Q: What does optB88-vdW give for AgIrRu2 (Pmmm)?
A: The formation energy from the elements is 0.37 eV atom⁻¹.

Task: estimate the EAM (force field) result for Al3Co2 (P-3m1).
Answer: volume per atom 13.5 Å³ per atom

Q: What does HSE06 hybrid DFT give for Hg2Be2SSe3 (P3m1)?
A: The computed direct gap Eg,dir is 0.924 eV.

Q: What does r²SCAN+D3(BJ) give for AlLiSe4Zn2 (I-4)?
A: The computed direct gap Eg,dir is 2.670 eV.

Task: estimate the r2SCAN meta-GGA result for Ag4AlGa3Zr4 (Imm2).
Answer: formation energy from the elements -0.36 eV atom⁻¹

Task: estimate the r2SCAN meta-GGA result for BDyPtRh2 (P4/mmm).
Answer: formation energy from the elements -0.88 eV atom⁻¹

Q: What does LAK give for HgMg3SSe3 (Amm2)?
A: The formation energy from the elements is -1.12 eV atom⁻¹.

Task: estimate the PET-OMAD-S (machine-learned potential) result for Ge3Pb (I-42d) (remark: without LO-TO splitting).
Answer: top zone-centre optical mode 256 cm⁻¹

Q: What does r2SCAN meta-GGA give for Pt3RuSr8 (Pm-3m)?
A: The formation energy from the elements is -0.39 eV atom⁻¹.

Task: estimate the GGA-PBEsol result for ClCs2Cu (Cmcm) (remark: without LO-TO splitting).
Answer: top zone-centre optical mode 222 cm⁻¹

Task: estimate the PET-OMAD-S (machine-learned potential) result for Cu4Ni (I4/m) (biaxial ε∥ = +1.2%, (001) plane) (remark: without LO-TO splitting).
Answer: top zone-centre optical mode 237 cm⁻¹

Task: estimate the r2SCAN meta-GGA result for Mg3O2Se (Cmc21).
Answer: average distance d_avg from O to the 4 nearest atoms 1.985 Å